- ZnHgV2O7 (C2, no. 5), C2 order with 33% unlike pairs: LDA+U (remark: doubtful: it includes the strain energy of another functional's geometry) energy relative to the C2 order with 100% unlike pairs 29.88 meV/atom
- AgAlSiTe2Se2 (C2), C2 order with 33% unlike pairs: GGA-PBEsol energy relative to the C2 order with 100% unlike pairs 26.77 meV/atom